Formula, Case, Method, Remark, Result
an O vacancy holding one H in amorphous In-Ga-Zn oxide (In:Ga:Zn = 2:1:3), "19 sampled sites that can trap electrons, Fermi level at the conduction band minimum", HSE06 hybrid DFT, a learned potential made the glass; not checked against measurements, percentage of sites with q = +1 as the lowest-energy charge state 100 %
gaseous Si(O)HBr, name: bromohydridooxosilicon, B2GP-PLYP-D3(BJ)//ωB97X-D3(BJ), not checked against measurements, vertical EA 0.13 eV; adiabatic electron affinity (EA_a) 1.36 eV; anion VDE 2.43 eV
amorphous InGaZnO4, "H atom (of a hydroxyl; nearest O at 0.973 and 1.95 Å; its O has Zn at 2.02 Å (which has 5 O), Zn at 2.06 Å (5 O), In at 2.22 Å (6 O)) at interstitial H (charge -1; as a hydroxyl; nearest metals Zn at 2.4 Å, Zn at 2.5 Å, Ga at 2.5 Å, Ga at 2.5 Å and In at 2.8 Å)", LAK on r2SCAN geometries, "such values missed their lab check, which had only other elements; a learned potential made the glass; metals trap two of the electrons, and in HSE06 such forms are almost never as stable as charge +1", nuclear quadrupole coupling constant C_Q of ²H 0.263 MHz; quadrupolar asymmetry 0.04
Rh interstitial in a-Ta₃₉Al₁₄N₄₇, "inserted into the largest voids, then relaxed, average over sites", r2SCAN meta-GGA, this method missed its lab check; a learned potential made the glass; a lower path may be missing; single hops understate the barrier to diffusion, "migration barrier of the lowest-energy single hop, relative to its starting site 1.42 eV; E_sol(TS) of the lowest-barrier hop, ref. bulk Rh 2.11 eV"